## isolated neutral Al–Ga diatomic system, ΔE = E_pair − ΣE_atom, lowest electronic state identified
scalar-relativistic PBE0 results
remark: not checked against measurements
pair potential V(r) at r = 0.5 Å: 794.6 eV
pair potential V(r) at r = 0.6 Å: 467.8 eV
pair potential V(r) at r = 0.7 Å: 276.1 eV
pair potential V(r) at r = 0.8 Å: 162.5 eV
pair potential V(r) at r = 0.9 Å: 99.14 eV
pair potential V(r) at r = 1 Å: 63.25 eV

## HfZrO4 (No. 7), Ge atom occupying a Hf lattice site, polar orthorhombic phase, Hf and Zr in alternate (001) planes, charge -2, atom: O with 1 Ge at 1.96 Å, 1 Hf at 2.08 Å and 1 Zr at 2.11 Å, 2.0 Å from the defect
r2SCAN ΔSCF results
remark: such values missed their lab check
ΔEB(O 1s) relative to the same site in the perfect lattice: -0.45 eV
O 1s binding energy minus its site-averaged value in the defect-free lattice: -0.67 eV
initial-state contribution to the O 1s core-level shift relative to the same site in the perfect crystal: -0.28 eV
final-state contribution to the O 1s core-level shift relative to the same site in the perfect crystal: -0.17 eV